| Formula | Symmetry | Theory | N(E) within ~0.4 eV of E_F [states/eV per atom] |
|---|---|---|---|
| Sn3 Te4 | #14 | r2SCAN+rVV10 | 0.448 |